First-principles data

Calculations on the (3 1 0) facet of CdBe2S3 (Cmc2_1, No. 36) with r2SCAN meta-GGA yield a surface energy of 0.53 J/m².
With r2SCAN meta-GGA, we obtain for the (10-11) facet of Ta2Co3Si (P6_3/mmc, No. 194) a surface energy of 2.86 J/m².